Simulation summary

clean (111) surface of bixbyite In2O3, ligand transfer O* + Htfac → O-H* + tfac* (tfac = trifluoroacetylacetonate), which hands tfac to a top In atom (originally bonded to 5 O), surface area of 1.78 nm² per cell
functional: r²SCAN+rVV10
ΔZPE_ads (before reaction): 0 eV
ZPE correction to the reaction energy (separated reactants → product): 0.01 eV

Si(100)-(2×1), with one Cl on each dimer atom, etch step (*Si)SiCl3 + HCl(g) → *SiH + SiCl4(g) (HCl breaking the last Si-Si back bond; once the site has reacted with 2 HCl), 1.18 nm² cell
functional: r²SCAN+rVV10
remark: includes the strain of a crowded layer
ΔZPE_ads (before reaction): 0.02 eV

otherwise H-covered 4H-SiC(000-1) with bilayer steps, reaction Al(CH3)3(g) → Al(CH3)2* + CH3* (dissociative adsorption; Al(CH3)2 goes to the C atom and CH3 to the Si atom) at an atom of a step's edge and a top atom bonded to it (bare Si and bare C), 2.62 nm² cell
functional: r²SCAN+rVV10
zero-point vibrational energy (ZPVE) correction to the adsorption energy of the reactant before it reacts: 0.02 eV
ZPE correction to the reaction energy, separated reactants → product: 0.07 eV

α-cristobalite SiO2(101) surface with a single-silanol density of 4.9 nm⁻², reaction O-Zr(NMe2)3* + H → O-Zr(NMe2)2(NMeCH2)* + H2 (hydrogen abstraction by a radical; following O-H* + Zr(NMe2)4 → O-Zr(NMe2)3* + HNMe2; the grafted Zr is bonded to one O and one OH of the surface), A = 1.63 nm² per surface cell
functional: r²SCAN+rVV10
zero-point vibrational energy (ZPVE) correction to the adsorption energy of the reactant before it reacts: -0.01 eV
zero-point energy correction to the reaction energy from the separated reactants to the separated products: -0.09 eV